First-principles data

SnPbGe2Si8 in P1, (010) in-plane biaxial strain of +2.4%, no out-of-plane cell relaxation; PET-OMat-S (machine-learned potential) (remark: without LO-TO splitting); top optical phonon 455 cm⁻¹
BaY2ZnSe5 in I4/mcm; PET-MAD-S 1.6 (machine-learned potential) (remark: without LO-TO splitting); top optical phonon 274 cm⁻¹
PtCu2 in P-3m1; CHGNet 0.3.0 (machine-learned potential) (remark: without LO-TO splitting); top optical phonon 211 cm⁻¹
In2Ga3P3As2 in R3m; MACE-MPA-0 (machine-learned potential) (remark: without LO-TO splitting); top optical phonon 349 cm⁻¹
NbSi2 in Cmcm, biaxially strained by +2.4% in the (001) plane; HSE06 (remark: without LO-TO splitting); top optical phonon 427 cm⁻¹
A15 W, (001) in-plane biaxial strain of +1.5%, no out-of-plane cell relaxation; GFN1-xTB (tight binding) (remark: without LO-TO splitting); top optical phonon 370 cm⁻¹
SrNb2S6 in C2/m; r²SCAN (remark: without LO-TO splitting); top optical phonon 448 cm⁻¹
C15 LaCo2 in Fd-3m; r²SCAN (remark: without LO-TO splitting); top optical phonon 212 cm⁻¹
Pt3Ag2Cu in P-3m1, under uniaxial strain of +2% in the [11-20] direction, other dimensions fixed; PBEsol (remark: without LO-TO splitting); top optical phonon 236 cm⁻¹
HfZrRu2Sb2 in P-4m2, uniaxially strained by +1.2% along [110]; PBEsol (remark: without LO-TO splitting); top optical phonon 205 cm⁻¹
ZnHg7SSe7 in P3m1; PBEsol (remark: without LO-TO splitting); top optical phonon 255 cm⁻¹
gamma-TiAl; LDA (remark: without LO-TO splitting); top optical phonon 326 cm⁻¹
Au3PSe4 in I-42m; optPBE-vdW (remark: without LO-TO splitting); top optical phonon 294 cm⁻¹
Li5Ag in P-62m; PBEsol (remark: without LO-TO splitting); top optical phonon 376 cm⁻¹
Ga5Al3Sb4As4 in Amm2, +3% uniaxial strain along [100], other dimensions held; PET-OMat-S (machine-learned potential) (remark: without LO-TO splitting); top optical phonon 318 cm⁻¹
RhCuTe4 in P2/m; PBEsol (remark: without LO-TO splitting); top optical phonon 213 cm⁻¹
Ba2MgCrO6 in Fm-3m; PBEsol (remark: without LO-TO splitting); top optical phonon 720 cm⁻¹
Li2SiS3 in Cmc21; PBEsol (remark: without LO-TO splitting); top optical phonon 584 cm⁻¹
GaSc4N5 in Imm2; PBEsol (remark: without LO-TO splitting); top optical phonon 648 cm⁻¹
CdHgZn2S4 in R3m, uniaxially strained by -1.5% along [11-20]; r²SCAN (remark: without LO-TO splitting); top optical phonon 335 cm⁻¹
Mg5OSe4 in Immm; PBEsol (remark: without LO-TO splitting); top optical phonon 373 cm⁻¹
Ta4Pd in Fmmm; PET-OMAD-S (machine-learned potential) (remark: without LO-TO splitting); top optical phonon 182 cm⁻¹
HgZn4Se2Te3 in R3m, +2.4% uniaxial strain along [11-20]; PBEsol (remark: without LO-TO splitting); top optical phonon 215 cm⁻¹
Hg5S4Te in I-4; PBEsol (remark: without LO-TO splitting); top optical phonon 272 cm⁻¹
In4B2As3Sb3 in P3m1; PBEsol (remark: doubtful: differences from other cells or methods may come from unequal k-meshes, smearings or other settings; without LO-TO splitting); top optical phonon 580 cm⁻¹
Li4AgCl5 in R3m, uniaxially strained by +1% along [1-100]; r²SCAN (remark: without LO-TO splitting); top optical phonon 426 cm⁻¹
Pb5Se4Te in C2/m, uniaxially strained by -0.75% along [001]; PBEsol (remark: without LO-TO splitting); top optical phonon 134 cm⁻¹
VMo in Pm-3m; BEEF-vdW (remark: without LO-TO splitting); top optical phonon 289 cm⁻¹
WNi6Zn in P4/mmm, biaxially strained by +1% in the (001) plane; HSE06 (remark: without LO-TO splitting); top optical phonon 280 cm⁻¹
Ba2Sr2AsSbI2 in P2/m; r²SCAN (remark: without LO-TO splitting); top optical phonon 142 cm⁻¹
ZrPd2Si2 in I4/mmm; PBEsol (remark: without LO-TO splitting); top optical phonon 531 cm⁻¹
VFeF6 in R-3; PBEsol (remark: without LO-TO splitting); top optical phonon 562 cm⁻¹